DFT results

* amorphous SiO$_2$ surface with 4.1 OH groups per nm², band of the O-C stretch of CH3 bonded to O (3 modes per cell) at the reacting site after the step O-H* + Si(nPr)(OMe)3 → O-Si(nPr)(OMe)2* + MeOH, 1.5 nm² surface cell: PBEsol (remark: not checked against measurements; one small patch, and a learned potential made the glass; another conformer than in r2SCAN+rVV10; the product may have lower forms; rough, from few k-points) infrared intensity (per cell, summed over both in-plane directions) 520 km/mol